First-principles data

## intermetallic CaSc2Pd4Zn in R-3m, No. 166
r²SCAN results
spectral width of the indefinite-permittivity range: 0.00 eV
average imaginary part of the interband relative permittivity (800–2500 nm): 33

## NiNSe in P2_1/c, No. 14
r2SCAN+rVV10 results
spectral width of the indefinite-permittivity range: 0.00 eV
average imaginary part of the interband relative permittivity (800–2500 nm): 20

## strontium palladium germanide (SrPd5Ge3) in Cmcm, No. 63
r²SCAN results
spectral width of the indefinite-permittivity range: 0.00 eV
average imaginary part of the interband relative permittivity (800–2500 nm): 41

## CaLa4Mg2 in R-3m
r²SCAN results
spectral width of the indefinite-permittivity range: 0.00 eV
average imaginary part of the interband relative permittivity (800–2500 nm): 43